Task: estimate the rev-vdW-DF2 result for AuF3 (C2/m) (remark: doubtful: it relaxed to a cell whose proportions differ from the given one's by over 8%).
Answer: onset of strong absorption (10 per μm) 4.424 eV, reflectance at 589 nm 11.57 %, refractive index at 589 nm 2.006, extinction coefficient at 589 nm 0.194, refractive index at 193 nm 0.810 and extinction coefficient at 193 nm 0.814

Q: What does rev-vdW-DF2 give for CFN (I4mm) (under 2 GPa pressure)?
A: The onset of strong absorption (10 per μm) is 6.967 eV, the reflectance at 589 nm is 5.860 %, the refractive index at 589 nm is 1.639, the extinction coefficient at 589 nm is 0.000, the refractive index at 193 nm is 2.141 and the extinction coefficient at 193 nm is 0.074.

Q: What does r2SCAN give for magnesium metaphosphate (C2/m)?
A: The onset of strong absorption (10 per μm) is 7.602 eV, the reflectance at 589 nm is 6.039 %, the refractive index at 589 nm is 1.652, the extinction coefficient at 589 nm is 0.000, the refractive index at 193 nm is 1.873 and the extinction coefficient at 193 nm is 0.046.
Experiment gives MgP2O6 (amorphous) a refractive index of 1.4974 (at 546.1 nm).

Task: estimate the CAM-B3LYP result for GaAlNP (Pmn2₁).
Answer: onset of strong absorption (10 per μm) 5.470 eV, reflectance at 589 nm 16.64 %, refractive index at 589 nm 2.378, extinction coefficient at 589 nm 0.000, refractive index at 193 nm 3.056 and extinction coefficient at 193 nm 0.401

Q: What does rev-vdW-DF2 give for 4H-tin(IV) sulfide (ε = +2% along [112̄0], all other strain components zero)?
A: The onset of strong absorption (10 per μm) is 2.004 eV, the reflectance at 589 nm is 32.58 %, the refractive index at 589 nm is 3.563, the extinction coefficient at 589 nm is 0.565, the refractive index at 193 nm is 1.765 and the extinction coefficient at 193 nm is 2.715.
Experiment gives unstrained SnS2 (CdI2 type, P-3m1) a refractive index of 2.72 (single crystal, at 2100 nm, in the basal plane, 300 K, reflectivity).

Q: What does rSCAN give for chalcopyrite silver gallium diselenide (I4̄2d)?
A: The onset of strong absorption (10 per μm) is 2.246 eV, the reflectance at 589 nm is 27.67 %, the refractive index at 589 nm is 3.174, the extinction coefficient at 589 nm is 0.362, the refractive index at 193 nm is 2.206 and the extinction coefficient at 193 nm is 1.849.
Measurements on it find a refractive index of 2.6 (chalcopyrite, mid-infrared).

Task: estimate the PBEsol result for Pd₃ZnO₆ (Cmmm) (ε_[010] = -0.5%, uniaxial).
Answer: onset of strong absorption (10 per μm) 1.321 eV, reflectance at 589 nm 47.38 %, refractive index at 589 nm 3.738, extinction coefficient at 589 nm 2.443, refractive index at 193 nm 1.383 and extinction coefficient at 193 nm 1.635

Task: estimate the r2SCAN result for Zn3HgSe2Te2 (Amm2) (on the lattice of Cd3HgSe2Te2).
Answer: onset of strong absorption (10 per μm) 1.899 eV, reflectance at 589 nm 32.49 %, refractive index at 589 nm 3.421, extinction coefficient at 589 nm 0.850, refractive index at 193 nm 1.898 and extinction coefficient at 193 nm 1.834

Task: estimate the HSE06 result for Ca₂SnSe₄ (Cmmm).
Answer: onset of strong absorption (10 per μm) 2.684 eV, reflectance at 589 nm 20.78 %, refractive index at 589 nm 2.663, extinction coefficient at 589 nm 0.173, refractive index at 193 nm 2.434 and extinction coefficient at 193 nm 1.991

Q: What does DD-r²SCANH give for AlSCl (R3m) (+1.6% uniaxial strain along [11-20])?
A: The onset of strong absorption (10 per μm) is 7.407 eV, the reflectance at 589 nm is 9.027 %, the refractive index at 589 nm is 1.859, the extinction coefficient at 589 nm is 0.000, the refractive index at 193 nm is 2.282 and the extinction coefficient at 193 nm is 0.012.

Task: estimate the ωB97X result for CaAgSb (Pnma).
Answer: onset of strong absorption (10 per μm) 5.266 eV, reflectance at 589 nm 20.50 %, refractive index at 589 nm 2.655, extinction coefficient at 589 nm 0.000, refractive index at 193 nm 4.303 and extinction coefficient at 193 nm 1.810

Q: What does evGW@r²SCAN give for stannite Cu₂HgSnS₄ (under 8 GPa pressure)?
A: The onset of strong absorption (10 per μm) is 1.746 eV, the reflectance at 589 nm is 30.45 %, the refractive index at 589 nm is 3.119, the extinction coefficient at 589 nm is 0.986, the refractive index at 193 nm is 2.153 and the extinction coefficient at 193 nm is 1.715.

Q: What does r2SCAN give for Mg2SiO4 (P-3m1) (-0.75% uniaxial strain along [1-100])?
A: The onset of strong absorption (10 per μm) is 6.874 eV, the reflectance at 589 nm is 5.963 %, the refractive index at 589 nm is 1.646, the extinction coefficient at 589 nm is 0.000, the refractive index at 193 nm is 1.890 and the extinction coefficient at 193 nm is 0.077.
When unstrained Mg2SiO4 (forsterite, Pnma) is measured, the refractive index is 1.63 (at 589 nm, anisotropic crystal).

Task: estimate the LC-ωPBE result for KRhGeS₄ (Imma).
Answer: onset of strong absorption (10 per μm) 5.994 eV, reflectance at 589 nm 16.29 %, refractive index at 589 nm 2.353, extinction coefficient at 589 nm 0.000, refractive index at 193 nm 3.308 and extinction coefficient at 193 nm 0.422

Task: estimate the PBEsol result for AgAuSiSSe2 (P21) (remark: doubtful: it relaxed to a cell whose proportions differ from the given one's by over 8%).
Answer: onset of strong absorption (10 per μm) 2.017 eV, reflectance at 589 nm 31.97 %, refractive index at 589 nm 3.510, extinction coefficient at 589 nm 0.547, refractive index at 193 nm 1.798 and extinction coefficient at 193 nm 1.813

Task: estimate the r2SCAN result for NaLiHfTeO6 (R3).
Answer: onset of strong absorption (10 per μm) 4.641 eV, reflectance at 589 nm 9.510 %, refractive index at 589 nm 1.892, extinction coefficient at 589 nm 0.000, refractive index at 193 nm 1.991 and extinction coefficient at 193 nm 0.192